Simulation summary

Calculations on rhombohedral NaSr3RuO6 [R-3c, rhombohedral] with r2SCAN yield a shortest Ru–O distance of 1.98 angstrom, a shortest Na–O distance of 2.37 angstrom and a shortest Sr–O distance of 2.54 angstrom. With r2SCAN, we obtain for monoclinic NaAgV2O4F4 [P2/c, monoclinic] a shortest V–O distance of 1.61 angstrom, a shortest V–F distance of 1.84 angstrom, a shortest Na–F distance of 2.22 angstrom and a shortest Ag–O distance of 2.31 angstrom. Calculations on wittichenite BiCu3S3 with r2SCAN yield a shortest Cu–S distance of 2.23 angstrom and a shortest Bi–S distance of 2.60 angstrom. With r2SCAN, we obtain for orthorhombic Au14InGe [Amm2, orthorhombic] an Au–Au nearest-neighbor distance of 2.91 angstrom, a shortest Au–Ge distance of 2.91 angstrom and a shortest Au–In distance of 2.91 angstrom. Calculations on monoclinic UNCl [C2/m, monoclinic] with r2SCAN+rVV10 yield a shortest U–N distance of 2.26 angstrom and a shortest U–Cl distance of 2.89 angstrom. Calculations on Cs2Y2PuS6 [C2/m] with r2SCAN+rVV10 yield a shortest Pu–S distance of 2.70 angstrom, a shortest Y–S distance of 2.74 angstrom and a shortest Cs–S distance of 3.49 angstrom. Calculations on monoclinic RbV2(PO4)3 [C2, monoclinic] with r2SCAN+U yield a shortest P–O distance of 1.51 angstrom, a shortest V–O distance of 1.85 angstrom and a shortest Rb–O distance of 2.83 angstrom. Calculations on Yb5Au3 [I4/mcm] with r2SCAN yield an Au–Au nearest-neighbor distance of 2.87 angstrom and a shortest Yb–Au distance of 2.99 angstrom.